GeNa4O4 (P1), no spin
functional: DFT-r2SCAN
formation energy per atom: -1.79 eV/atom